## ordered Sn0.25Si0.375Ge0.375 [Pm, No. 6], -1% uniaxial strain along [001]
r2SCAN meta-GGA results
lowest zone-center optical phonon frequency (negative if imaginary): 48.94 1/cm

## Ba2CuO2Se [P4/mmm]
OFR2 results
remark: doubtful
density of states within about 0.4 eV of the Fermi energy: 0.371 states/eV per atom

## SrPbAlNbO6 [F-43m, No. 216]
DFT (PBEsol) results
remark: doubtful: the cell and its end members may not have kept one structure
ΔE_mix vs. Fm-3m Sr2AlNbO6 and Fm-3m Pb2AlNbO6: -0.862 meV atom⁻¹

## CdHg2Zn2Se5 [I-4m2, No. 119]
DFT (PBEsol) results
stiffness matrix element C44: 25.86 GPa
VRH Poisson's ratio: 0.352
speed of sound (longitudinal, polycrystalline): 3.502 km s⁻¹
isotropic aggregate V_S: 1.674 km s⁻¹
elastic-constant Debye temperature T_D: 189.0 K

## Y6Pd2LiHg3 [I4mm, No. 107]
HSE06 hybrid DFT results
calculated band gap: 0.00 eV

## MgZr2Al [I4/mmm, No. 139]
HSE06 hybrid DFT results
remark: doubtful: it includes the strain energy of another functional's geometry
E_form: -0.20 eV/atom

## PbBrI [R-3m, No. 166], +1% biaxial strain in the (0001) plane
rVV10 results
mean atomic volume: 39.4 Å³ per atom

## Sc3Se2S2 [C2/m, No. 12]
vdW-DF-C09 results
density of states within about 0.2 eV of the Fermi energy: 0.295 states/eV per atom

## Y2Pt3Si [R-3m, No. 166]
r²SCAN+SOC results
density of states within about 0.2 eV of the Fermi energy: 0.364 states/eV per atom

## Ni3Ga [Pm-3m]
r²SCAN+rVV10 results
mean atomic volume: 11.0 Å³ per atom

## KScSSe [P3m1, No. 156]
PET-OMat-S (machine-learned potential) results
lowest zone-center optical phonon frequency (negative if imaginary): 80.02 1/cm

## MnFe2Pd [I4/mmm, No. 139]
r2SCAN meta-GGA results
remark: not the ground state
net magnetization: 2.48 μB per atom